crystal	symmetry	system	functional	remark	result
HfNb$_2$Al$_2$	P4/mbm	$\mathrm{Ge_{Al}}$, 1 in every 12 substituted	rVV10	doubtful: it includes the strain energy of another functional's geometry	substitution energy -0.5 eV
(10$\bar{1}$1)-oriented Y$_3$Co$_2$ surface	P$\bar{3}$m1	film thickness 9.8 Å	HSE	-	theoretical band gap 0.0 eV
Re$_2$SSe$_3$	P$\bar{1}$	two-dimensional crystal, 1-layer	r2SCAN+D3(BJ)	-	energy of formation -0.5 eV per atom
delta′-Ti$_2$N	-	$\mathrm{Al_{Ti}}$, 1 in every 20 substituted	r²SCAN	-	substitution energy 1.6 eV
Mg$_8$Ag$_2$In	Imm2	-	GGA-PBEsol	-	energy of formation -0.1 eV per atom
TiTa$_2$Nb$_2$	C2/m	-	PET-OMat-S (machine-learned potential)	-	shear modulus (Hill average) 30.59 GPa; Young's modulus (Hill average) 86.28 GPa; Poisson's ratio (Hill average) 0.410; longitudinal speed of sound in a polycrystal 4.283 km/s; transverse speed of sound in a polycrystal 1.672 km/s; elastic Debye temperature 215.0 K
In$_5$GaAs$_4$Sb$_2$	P3m1	$\mathrm{Sn_{As}}$ (site 1 of 4), 1 in every 12 substituted	LDA	doubtful: it includes the strain energy of another functional's geometry	substitution energy 1.0 eV
Ba$_2$Sc$_2$Sb$_2$P	I4/mmm	-	GGA-PBEsol	-	volume 30 Å³ per atom
(10$\bar{1}$0)-oriented Mg$_3$Pt$_2$PdGa$_3$ surface	P$\bar{6}$2m	film thickness 6.0 Å	HSEsol	doubtful	density of states within about 0.2 eV of the Fermi level 0.483 states/eV per atom
tetragonal Ag$_2$CdI$_4$	I$\bar{4}$2m	-	r2SCANh	-	theoretical band gap 2.9 eV
(010)-oriented MnSbS$_2$Cl surface	Pnma	film thickness 7.5 Å	sX-LDA	not the ground state	electron affinity 4.1 eV
Cd$_6$S$_5$Te	C2	-	PET-MAD-S 1.6 (machine-learned potential)	-	bulk modulus 56 GPa